* thermal ALD of CoSi2 on Si-terminated CoSi2(111) from Co(EtCp)2, then SiH3N(CH3)2, doses: 10 Pa for 2 s then 100 Pa for 10 s, with 5 s purges: a mean-field microkinetic model on rev-vdW-DF2 (worse than guessing on published processes) (remark: this model missed its lab check; growth from the precursor alone may be false; the model has no sink for the precursor's carbon, so any that stays limits growth; no growth of CoSi2, with solid C favoured; that may be false, as this functional puts deposition too far uphill; not yet steady) net areal density of Co atoms added per cycle at 300 °C 0.00 atoms/nm², net areal density of Si atoms added per cycle at 300 °C 0.0095 atoms/nm²
* thermal-mode ALD of CoSi, step 1 CoH(PF₃)₄, step 2 Si₂H₆, on the CoSi(100) growth surface with both Co and Si in the terminating layer, doses: 10 Pa for 2 s then 100 Pa for 10 s, with 5 s purges: a mean-field microkinetic model on optB88-vdW//rev-vdW-DF2 (worse than guessing on published processes) (remark: this model missed its lab check; growth from the precursor alone may be false; no growth of CoSi, with solid SiP favoured; that may be false, as this functional puts deposition too far uphill; not yet steady) net areal density of Co atoms added per cycle at 100 °C 0.00 atoms/nm², net areal density of Si atoms added per cycle at 100 °C 0.00 atoms/nm², net areal density of Co atoms added per cycle at 200 °C 0.00 atoms/nm², net areal density of Si atoms added per cycle at 200 °C 0.0069 atoms/nm², net areal density of Co atoms added per cycle at 300 °C 0.0099 atoms/nm², net areal density of Si atoms added per cycle at 300 °C 0.020 atoms/nm²